compound & space group & system & theory & remark & result \\
\hline
TaRuNiCu & Pmmm & - & r2SCAN & doubtful & mean Fermi velocity 3.612 10⁵ m/s \\
ScNi3B2 & P6/mmm & - & MS-B86bl & - & volume 10.4 Å³ per atom \\
titanium niobium tin carbide (TiNbSnC) & P63mc, #186 & - & PBEsol & without LO-TO splitting & top optical phonon 634 cm⁻¹ \\
intermetallic Mg2AgZn2Hg & C2/m, #12 & - & HSE06 & doubtful: the cell and its end members may not have kept one structure & energy of mixing from Mg2AgZn3 and Mg2AgHg3 in the R-3m structure -7.844 meV/atom \\
Au3AgCu2 & P4/mmm & - & EAM (force field) & - & volume 15.2 Å³ per atom \\
intermetallic Ba2Au2Sn & Immm, #71 & +3% biaxial strain in the (100) plane, other dimensions held & HSE06 & - & density of states within about 0.2 eV of the Fermi level 0.279 states/eV per atom; energy relative to the unstrained cell 14.83 meV/atom; mean in-plane stress, positive in tension 2.332 GPa \\
HfSi7 & Fm-3m & - & LDA & - & energy of formation 0.12 eV per atom \\
Be2HgS2Se & R3m, #160 & - & PET-OMAD-S (machine-learned potential) & - & lowest optical phonon at the zone centre (negative if imaginary) 39.74 cm⁻¹ \\
barium niobium tin oxide (Ba2NbSnO6) & P4/mmm, #123 & - & HSE06 & - & bulk modulus 137 GPa \\
TaRh & P2/m & - & PET-MAD-S 1.6 (machine-learned potential) & without LO-TO splitting & top optical phonon 193 cm⁻¹ \\
Ca6Si2SO & C2/m, #12 & - & PBEsol & doubtful: the cell and its end members may not have kept one structure & energy of mixing from Ca3SiO and Ca3SiS in the Imma structure 33.66 meV/atom \\
ZnGaN2 & P-4m2 & - & MS2 & - & calculated band gap 0.00 eV \\
Li3PSe4 & P-43m, #215 & - & HSE06 & - & energy of formation -0.90 eV per atom \\
intermetallic Au4Al3 & I4/mmm, #139 & - & LDA & - & density of states within about 0.2 eV of the Fermi level 0.171 states/eV per atom \\
intermetallic Ca6Cu2AuBi3 & Immm, #71 & - & WC & - & calculated band gap 0.00 eV \\
scandium silver silicide (ScAg5Si) & P4/mmm, #123 & - & PBEsol & - & lowest optical phonon at the zone centre (negative if imaginary) 78.74 cm⁻¹; resistivity from phonons at 300 K (in the basal plane) 17.07 μΩ cm; resistivity from phonons at 300 K (along c) 20.30 μΩ cm; electron-phonon coupling constant λ 0.424; electrons' mean free path at 300 K 6.628 nm \\
intermetallic MoCu3Al2 & P4/mmm, #123 & - & BEEF-vdW & - & volume 13.5 Å³ per atom \\
half-Heusler BiMgCu & - & at 3 GPa & HISS & - & density of states within about 0.2 eV of the Fermi level 0.111 states/eV per atom \\
Ag2Ga2SeSTe2 & P1 & - & r2SCAN & - & energy of formation -0.45 eV per atom \\
ZnSr2NAs & P21/m, #11 & - & PBEsol & - & mean electron mass 0.64 electron masses \\
magnesium tin oxide (MgSnO3) & R32, #155 & - & r2SCAN & - & elastic constant C33 285.1 GPa; elastic constant C44 87.44 GPa; Poisson's ratio (Hill average) 0.278; longitudinal speed of sound in a polycrystal 7.131 km/s; transverse speed of sound in a polycrystal 3.952 km/s; elastic Debye temperature 585.0 K \\
Ir4Sb4Se3S & R3, #146 & - & M06 & - & calculated band gap 2.87 eV \\
Sr2CN2O & R-3m, #166 & - & MACE-MPA-0 (machine-learned potential) & - & elastic constant C44 10.68 GPa; Poisson's ratio (Hill average) 0.374; longitudinal speed of sound in a polycrystal 5.015 km/s; transverse speed of sound in a polycrystal 2.252 km/s; elastic Debye temperature 291.4 K \\
ZnCd4STe4 & R3m, #160 & - & PET-MAD-S 1.6 (machine-learned potential) & - & shear modulus (Hill average) 15.37 GPa; Young's modulus (Hill average) 41.14 GPa; elastic constant C11 66.04 GPa; elastic constant C12 30.41 GPa; elastic constant C13 27.97 GPa; elastic constant C33 76.79 GPa \\